DFT results

interstitial H at the Σ5 (210)[001] symmetric tilt grain boundary in diamond-cubic Si (charge state q = 0, one solute per 0.99 nm² of boundary) was studied in PBEsol (remark: not checked against measurements), where its segregation energy from an interstitial site in bulk Si (negative if bound) (most stable site) equals -0.29 eV.